Calculated properties

| crystal | system | theory | remark | result |
|---|---|---|---|---|
| H/Ru(0001) (1 ML, fcc hollow) | surface Ru atom (bonded to 3 H and 9 Ru, and to In of the adsorbate; 0.1 Å above the adsorbate-free surface's top heavy atom) beside intact adsorbed InCl3, surface coverage 0.99 nm⁻² | r2SCAN+rVV10 | - | shortest Ru–H bond length 1.78 angstrom; largest bond length d(Ru–H) 1.79 angstrom; shortest Ru–Ru bond length 2.67 angstrom; maximum bond distance r_max(Ru–Ru) 2.72 angstrom; Ru–In(ads) bond length 2.90 angstrom |
| amorphous phase of In-Ga-Zn-O with 4:1:1 cation stoichiometry | O atom (neighbours In at 2.14 Å (which has 5 O), In at 2.20 Å (6 O), In at 2.26 Å (6 O), In at 2.27 Å (5 O); 3.6 Å from the defect) at an O vacancy (charge +2; the missing O was bonded to 3 In; nearest metals In at 2.3 Å, In at 2.4 Å, In at 2.8 Å, In at 3.6 Å and In at 3.6 Å) | HSE06 ΔSCF on r2SCAN geometries | not checked against measurements; a learned potential made the glass; includes a lasting rearrangement of the glass; without the cell's charged background, about 0.2 eV higher per unit of positive charge | O 1s chemical shift in binding energy, referenced to the average of all O sites in the defect-free film 0.23 eV |